Within DD-r2SCAN, N at the O position in anatase (titania) (total spin moment of 1 μB in the +6 charge state and 0 μB in the +5 charge state, with a metastable structure in the +5 charge state) (remark: it has rearranged away from the named sites; one charge is never the lowest (negative U); an unsure charge correction) is found to have a trap level E_t − E_v (+5/+6) of 1.83 eV and a trap depth E_c − E_t (+5/+6) of 2.14 eV.
Within r2SCAN+rVV10 on r2SCAN geometries, the recoil ejection of Cl from the surface of initially bare Si(100), with buckled dimers (p(2×2)), then modified (added Cl: 8.5 per nm²) (kick along the outward normal to the Cl atom, which has 1 Cl-Si bond to the surface and is outermost, 1.18 nm² cell at 0 K) (remark: the same calculation in r2SCAN missed its lab check on differences between elements' cohesive energies) is found to have an energy to remove a neutral Cl atom to infinity without relaxation of 4.46 eV.
Within r2SCAN, C-doped monoclinic HfO2 (P21/c) with C on 1.56% of anion sites and charge-compensating vacancies on 1.56% of O sites (σ = 0, Hf32CO62 supercell) (remark: not checked against measurements) is found to have a computed bandgap energy (counting any defect levels) of 2.91 eV.
Mg on C's site next to S on C's site in C [Fd-3m] (charge -1, spin 1/2, about Cs symmetry, nucleus: C with 4 C at 1.54 to 1.55 Å, 3.07 Å from the atom with the most spin) was studied in DD-PBE0 on HSE06 geometries (remark: this charge is never the stable one; probably depends on the cell's size), where its ¹³C Fermi contact term a equals 35.4 MHz, its dipolar ¹³C hyperfine coupling constant T (A∥ = a_iso + 2T) equals 0.86 MHz and its Voronoi atomic spin population ρ equals 0.010 electrons.
Within rev-vdW-DF2, the reaction Cu(acac)2(g) + 2/3 CH3CH(CH3)OH(g) → Cu(s) + 2 CH3C(CH3)O(g) + 2 CH2CO(g) + C2H2(g) + 2/3 H2O(g) (acac: acetylacetonate) (remark: this method missed its lab check, putting depositions too far uphill) is found to have an electronic energy of reaction of 4.68 eV, a Gibbs free energy of reaction at 200 °C and 1 bar partial pressure of each gas of 0.94 eV, a Gibbs free energy of reaction at 300 °C and 1 bar partial pressure of each gas of 0.25 eV and a Gibbs free energy of reaction at 400 °C and 1 bar partial pressure of each gas of -0.43 eV.
Within HSE06-D3(BJ)//r2SCAN+rVV10, the reaction O-H* + Ti(OiPr)4 → O-Ti(OiPr)3* + iPrOH (first ligand exchange) on (-111) surface of monoclinic ZrO2, hydroxylated with 4.5 bridging OH per nm² (computational cell spanning 1.33 nm^2) (remark: not checked against measurements) is found to have a ΔE_rxn (separated reactants → separated products) of -3.11 eV, a ΔE_rxn (separated reactants → separated products, best site found) of -3.19 eV, an E(adsorbed products before desorption) − E(separated reactants) of -2.98 eV and a volatile by-product desorption energy of -0.13 eV.
a free-standing (001) slab of antipolar orthorhombic (Pbca) Hf0.5Zr0.5O2 with 6 cation layers (indexed on a 10.0 × 5.2 × 5.1 Å cell, Hf/Zr in alternating planes, bare, 2 Gd_Hf + 1 V_O per 53 Å² cell, dopants in the middle layers) was studied in one-shot HSE06 on r2SCAN+rVV10 orbitals and geometries (remark: not checked against measurements; the doped film is only metastable; the k-mesh can miss a band edge; 4f levels left out), where its ionization potential (IP) at the face with the higher vacuum level equals 7.81 eV, its IE (lower-E_vac face) equals 7.31 eV, its higher-vacuum-level-side electron affinity equals 2.80 eV, its lower-vacuum-level-side electron affinity equals 2.30 eV and its computed bandgap energy (counting any surface states) equals 5.02 eV.
Within DD-RSH-CAM, F at an interstitial site in Bi3SbTe6 [R-3m] (alloy with an ordered atomic arrangement) (remark: a lower state may be missing; spin-orbit coupling matters here, and is left out; a charge may not be stable; this method missed its lab check) is found to have a trap level E_t − E_v (−1/+1) of 0.02 eV and a trap depth E_c − E_t (−1/+1) of 0.54 eV.
Within optB88-vdW//rev-vdW-DF2, the reaction Al(CH3)2Cl* → Al(CH3)Cl* + CH3* on Al/Rh-terminated RhAl(110) precovered with 3.0 PF3 per nm² (1.01 nm² cell) (remark: the same calculation in rev-vdW-DF2 missed its lab check on clean surfaces' barriers) is found to have an energy barrier for the surface reaction from the adsorbed initial state of 0.07 eV, an E_a,app (from the gas-phase reactant) of -1.33 eV and a transition-state destabilisation relative to the clean surface, both energies referenced to the gas (positive = less stable) of 0.23 eV.
Within HSE06, a complex of Al at the Ga position and Be at the Ga position in wurtzite gallium(III) nitride [P6_3mc] (charge 0, spin 1/2, about Cs symmetry, nucleus: N with 4 Ga at 1.95 Å, 2.99 Å from the atom with the most spin, mean of 2 alike) is found to have a net p-electron spin within the atom's projector augmented-wave sphere of 0.031 electrons.
A Zn atom (bonded to 4 O; to 5 O without the defect; 2.25 Å from the defect) at interstitial H (charge -1; as a hydroxyl; nearest metals Zn at 2.2 Å, In at 2.4 Å, In at 2.5 Å, In at 2.7 Å and In at 3.1 Å) in a-InZnO (In:Zn = 5:1) was studied in HSE06 on r2SCAN geometries (remark: such values missed their lab check; a learned potential made the glass; the structure isn't a minimum in HSE06; it may ionize in a larger cell; metals trap two of the electrons, and in HSE06 such forms are almost never as stable as charge +1; includes a lasting rearrangement of the glass), where its ⁶⁷Zn NQCC (C_Q) equals 28.2 MHz.
plasma-free ALD of Pt metal on Pt(111) by successive pulses of PtF6, NH3 and H2 (doses: 10 Pa for 2 s then 100 Pa for 10 s then 100 Pa for 10 s, with 5 s purges) was studied in a mean-field microkinetic model on RPBE//rev-vdW-DF2 (worse than guessing on published processes) (remark: this model missed its lab check; saturation is unsure, as dense layers rebuild the surface; etching; that may be false, as this functional puts deposition too far uphill), where its net Pt growth per cycle at 200 °C equals -1.6 atoms/nm², its net Pt growth per cycle at 300 °C equals -210 atoms/nm² and its net Pt growth per cycle at 400 °C equals -47000 atoms/nm².
Within PBEsol ΔSCF on r2SCAN+rVV10 geometries, a Si atom (bonded to 2 H and 2 I, and to Al of the surface) of intact adsorbed SiH2I2 on clean (111) surface of aluminum (adsorbed at an areal density of 0.91/nm²) (remark: its lab check passed, but had no case like this) is found to have a Si 2p3/2 core-level binding energy (CLBE, Fermi-level reference, aligned to one measured peak) of 100.05 eV.
interstitial B in the coincidence interface between Ta-terminated WC-type TaN(0001) and Si-terminated NiSi2(111) (0.88 nm² of interface per solute atom, surface cell ratio 7:12, relative rotation 10.9°, residual TaN strain -1% / -1%) was studied in r2SCAN (remark: this method missed its lab check; an idealized interface, with no sites tried inside the TaN; the fracture surfaces are metastable; the host has moments that may be an artifact; the conductor would break within itself first; a host atom has crossed to the other face), where its ΔW_sep per solute atom (Rice-Wang), solute on the TaN fracture surface, negative for embrittlement equals -0.81 eV and its segregation-induced change in W_sep per unit area (solute staying on the TaN fracture surface) equals -0.15 J m-2.
An F atom (bonded to 3 La of the surface) of reacted HF (split into F (on La) and H (on O)) on La2O3(0001) (hexagonal phase, clean surface) (adsorbed at an areal density of 0.83/nm²) was studied in r2SCAN+rVV10 (remark: other products may be lower), where its length of the shortest bond from fluorine to surface lanthanum equals 2.48 Å, its maximum F–La bond distance to the substrate equals 2.92 Å and its z coordinate relative to the highest non-hydrogen atom of the slab without adsorbate equals 0.9 Å.
Within r2SCAN, Au diffusion by exchange with a vacancy in Os (osmium) [P6_3/mmc] (substituting for Os, as a complex with a vacant Os site) is found to have a gold Bader net charge in the minimum-energy state of -0.38 e, a μ(Au) in the lowest-energy state of 0 μ_B, a ΔV_rel (ground state) of -1.6 Å³ and a shortest Au-Os distance in the lowest-energy state of 2.68 Å.
the gas-phase dissociation Cu(nacnac)(NCMe)⁺ (rearranged) → Cu(nacnac) + MeCN⁺ (NCMe: acetonitrile, nacnac: N,N'-dimethyl-2,4-pentanediiminato) was studied in ωB97M-V//ωB97X-D3(BJ) (remark: not checked against measurements), where its D(0 K) equals 6.78 eV.
the reaction Ru(Me-amd)2(CO)2* → Ru(Me-amd)(CO)2* + Me-amd* on Ru(0001) precovered with 4.4 C2H5 per nm² (1.59 nm² cell, Me-amd: N,N'-dimethylacetamidinate) was studied in rev-vdW-DF2 (remark: this method missed its lab check on clean surfaces' barriers; the layer rearranges into a higher form than its reference, and a lower one may exist; the search may have missed a lower arrangement of the layer; the clean surface was searched harder than the layer; DFT didn't follow the whole path; it binds differently on the clean surface), where its transition-state destabilisation relative to the clean surface, both energies referenced to the gas (positive = less stable) equals 2.88 eV.
A C atom (in C5H9O2; bonded to H and 2 C) of reacted acetylacetone (enol) (turned into C5H9O2 (with H from the slab, on Si)) on α-cristobalite SiO2(101) with 4.9 Si-H per nm² (coverage 0.61 per nm²) was studied in PBEsol ΔSCF on r2SCAN+rVV10 geometries (remark: its lab check passed, but had no case like this; other products may be lower), where its E_B(C 1s) (adsorbate-free surface E_vac = 0, calibrated to one experimental line) equals 289.24 eV.
Within LAK on r2SCAN geometries, an In atom (bonded to 5 O; 2.90 Å from the defect) at an O vacancy (charge +2; the missing O was bonded to 2 In and 2 Zn; nearest metals Zn at 2.0 Å, In at 2.4 Å, Zn at 2.6 Å, In at 2.9 Å and Zn at 3.3 Å) in amorphous In-Zn oxide (In:Zn = 1:5) (remark: such values missed their lab check, which had only other elements; a learned potential made the glass) is found to have a ¹¹⁵In C_Q of 206 MHz.
The reaction Cu(NH3)* + NH3(g) → Cu(NH3)2* at a top Cu atom (originally bonded to 3 Br) on CuBr(110) facet (in-plane supercell area: 1.78 nm2) was studied in HSE06-D3(BJ)//r2SCAN+rVV10 (remark: not checked against measurements; a state is an ion pair, not a neutral adsorbed molecule; the whole slab distorted, so it may not be the real surface), where its ligand uptake energy (negative = exothermic) equals -0.44 eV.
Sr on Hf's site next to interstitial H in HfZrO4 [Pc] (polar orthorhombic phase, Hf and Zr in alternate (001) planes, charge 0, spin 1/2, about C1 symmetry, nucleus: Sr with 8 O at 2.30 to 3.03 Å and 1 H at 2.81 Å, part of the defect, 2.32 Å from the atom with the most spin) was studied in DD-PBE0 on HSE06 geometries (remark: this charge is never the stable one; the isotropic part lacks core polarization), where its a_iso(⁸⁷Sr) equals -19.6 MHz and its axial hyperfine constant b(⁸⁷Sr) (with A∥ = a + 2b) equals -7.15 MHz.
Ta at an interstitial site in MgZnO2 [Pmc2_1] (alloy with an ordered atomic arrangement) was studied in r2SCAN with HSE06 band edges (remark: a lower state may be missing; spin-orbit coupling matters here, and is left out; less sure for a partly filled d or f shell; an unsure finite-size correction; the host's gap may be too narrow), where its trap level E_t − E_v (+1/+3) equals 3.18 eV and its trap depth E_c − E_t (+1/+3) equals 0.69 eV.
Within RPBE//rev-vdW-DF2, Cl atom on Si-terminated IrSi(011) with axes b < a < c and a PF3 precoverage of 4.4 nm⁻² (periodic surface cell of 1.57 square nanometres) (remark: the same calculation in rev-vdW-DF2 missed its lab check on clean surfaces) is found to have an E_ads (negative if bound) of -2.69 eV and an adsorption energy relative to that on the clean surface (positive = destabilized) of 0.61 eV.